{"formula": "β-Si3N4(0001) with 6.0 F and 6.0 NH per nm²", "case": "C atom (in CH3; bonded to 3 H, and to Si of the surface) of reacted AlMe3 (split into C2H6AlF (with F from the slab, with no bond to the surface) and CH3 (on Si)), coverage 0.67 per nm²", "xc": "HSE06 ΔSCF on r2SCAN+rVV10 geometries", "remark": "its lab check passed, but had no case like this; other products may be lower", "C 1s binding energy (referenced to the vacuum level of the adsorbate-free surface, calibrated to one measured line) [eV]": 289.87}
{"formula": "the aqueous cleavage of the Al-O bond of Al(OH)2(H2O)-OSi(OH)3 (a cluster model of a silicate of Al) by water (helped by NH3)", "case": "3 further explicit waters, etchant at 1 mol/L, hydrolysis", "xc": "B3LYP-D4/C-PCM", "remark": "this method missed its lab check; the metal has fewer neighbors than in many solids, so may react far more easily than its film; the metal may hold too few waters; ωB97M-V's barriers on metals are below measured ones; forms with a further bridge, which can be much lower, were left out", "increase in Gibbs energy at 25 °C across the pair of points setting the barrier in ωB97M-V [kJ/mol]": 87.6}
{"formula": "SiMe3(OEt) adsorbed on amorphous SiO2 with 4.1 Si-CH3 per nm²", "case": "coverage 0.69 per nm², intact", "xc": "r2SCAN+rVV10", "remark": "one small patch, and a learned potential made the glass", "total Bader charge summed over the adsorbate atoms, net of nuclear charge [e]": 0.01, "VL shift upon adsorption [eV]": 0.04}
{"formula": "1T-HfS2", "sg": "P-3m1", "case": "Ge on Hf's site", "xc": "DD-RSH-CAM", "remark": "a charge may not be stable", "most positive stable charge [e]": 2}
{"formula": "C at the asymmetric 61.9° grain boundary (1 -5 5)/(-7 -1 1) (Σ17) in fluorite CoSi2", "case": "lowest arrangement found, 3.96 solute atoms per nm²", "xc": "LAK + Landauer transport", "remark": "the same calculation in r2SCAN missed its lab check on pure metals' clean boundaries; a lower structure may exist; may not be converged", "excess specific resistance relative to the clean boundary [fΩ m²]": -0.9, "specific resistance (resistance × area) [fΩ m²]": 2.19, "mean electron reflection probability for incidence from the (1 -5 5) grain [%]": 63.6, "mean electron reflection probability for incidence from the (-7 -1 1) grain [%]": 63.1, "G/A (Landauer) [×10¹⁵ S/m²]": 0.2893}
{"formula": "wz-GaN with Sc on 50% of all cation sites, ordered into alternate cation layers along c", "case": "stress-free, Ga24Sc24N48 cell, single domain", "xc": "DFT (PBEsol)", "remark": "not checked against measurements", "piezoelectric stress coefficient e33 [C/m²]": 1.65, "piezoelectric stress coefficient e31 [C/m²]": -0.40, "piezoelectric stress coefficient e15 [C/m²]": -0.30, "e31,f [C/m²]": -1.42}
{"formula": "Pca2_1 HfO2 (111) slab in vacuum (5 cation layers)", "case": "polar axis c, with 2 × (F⁻ added on the positive face and O replaced by F on the negative face) per 45 Å² cell", "xc": "one-shot HSE06 on r2SCAN+rVV10 orbitals and geometries", "remark": "this method missed its lab check; the k-mesh can miss a band edge", "ionization energy from the bulk VBM at the positive polar surface [eV]": 7.28, "ionization energy from the bulk VBM at the negative polar surface [eV]": 7.23}
{"formula": "vacancy of Pb paired with a vacancy of O at the head-to-tail 90° domain wall on (101) in tetragonal PbTiO3", "case": "charge 0, defect at (0, 0, 0) and (-0.5, -0.5, 0) of the non-polar parent's cell, one defect per 89 Å² of wall", "xc": "r2SCAN on r2SCAN+rVV10 geometries", "remark": "not checked against measurements", "binding energy between defect and domain wall, E_b > 0 for attraction [eV]": 0.297, "magnitude of ΔE between the domains on either side of the wall [eV]": 0.381}
{"formula": "gas-phase reaction SiCl3(CH2CH2CH3) + Si(O)(OSiH3)3 → SiCl3(CH2CH2CH2) + Si(OH)(OSiH3)3", "case": "second reactant: a molecular model of a non-bridging oxygen, which is an Si-O radical; surface modeled: silica", "xc": "ωB97X-D3(BJ)", "newly formed O–H bond distance in product 2 [Å]": 0.96, "Mayer bond order (MBO) of the newly formed O–H bond in the second product": 0.93, "q(O) (Hirshfeld, reaction site, second product) [e]": -0.31}
{"formula": "Si(OH)3(OB(OH)2) → S(O)2(OH)(OB(OH)2) step in water (consuming H2SO4 and releasing Si(OH)4)", "case": "undissociated molecules at 1 mol/L in pure water, no explicit solvent", "xc": "ωB97M-V/SMD//B3LYP-D4", "remark": "checked against only a few measurements", "reaction Gibbs energy Δ_rG at 25 °C [kJ/mol]": 13.3, "electronic energy of reaction [kJ/mol]": 13.8}
{"formula": "Al/Ir-terminated IrAl(110) with N at the transition state for inward diffusion", "case": "2.0 N atoms/nm², between its most stable site up to 2.15 Å deep and that 2.15 to 4.3 Å deep", "xc": "rev-vdW-DF2", "max. host atom displacement [Å]": 0.33, "energy cost of distorting the host lattice [eV]": 1.50}
{"formula": "the gas-phase dissociation ZnEt(nPr) → ZnEt + nPr", "xc": "ωB97M-V//ωB97X-D3(BJ)", "remark": "not checked against measurements", "bond dissociation energy D_0 [eV]": 2.86}